With MVS, we obtain for a freestanding sheet of MnCoSe2 (manganese cobalt selenide) [P-4m2, #115] (3L) a density of states within about 0.2 eV of the Fermi energy of 0.735 states/eV per atom, a spin polarization around the Fermi energy of -15.51 % and a max. atomic spin moment m_s of 3.864 μB. Calculations on the (10-10) surface of Hf6Sn2Ge [P-62m] (19.6 Å film) with PBEsol yield a density of states within about 0.2 eV of the Fermi energy of 0.682 states/eV per atom. With r2SCAN, we obtain for the (0001) facet of V-Sn compound VSn2 [P6_422, #181] (t_film = 9.7 Å) a density of states within about 0.2 eV of the Fermi energy of 0.484 states/eV per atom, a spin polarization around the Fermi energy of -46.56 % and a max. atomic spin moment m_s of 2.707 μB. With LDA, we obtain for Y5Bi4Te [I4/m] a density of states within about 0.2 eV of the Fermi energy of 0.227 states/eV per atom. With HISS, we obtain for the (11-20) surface of Hf4GaGeC2 [P-6m2] (6.5 Å film) a density of states within about 0.2 eV of the Fermi energy of 0.454 states/eV per atom. With vdW-DF-cx, we obtain for a slab model of the (110) surface of Hf-Ti-Cu compound HfTiCu (approx. thickness 11 Å, Au instead of the outermost Cu) a density of states within about 0.2 eV of the Fermi energy of 0.828 states/eV per atom, a spin polarization around the Fermi energy of 14.17 % and a max. atomic spin moment m_s of 0.973 μB. Calculations on the (1 0 0) facet of Ni-Cu-Al compound Ni2CuAl [I4/mmm, #139] (t_film = 9.3 Å) with LDA yield a density of states within about 0.2 eV of the Fermi energy of 0.447 states/eV per atom. Calculations on the Zr-Rh-Pd-Al compound ZrRhPdAl [I-4m2, #119] with optB86b-vdW yield a density of states within about 0.2 eV of the Fermi energy of 0.456 states/eV per atom and a mean Fermi velocity ⟨v_F⟩ of 2.432 10⁵ m/s.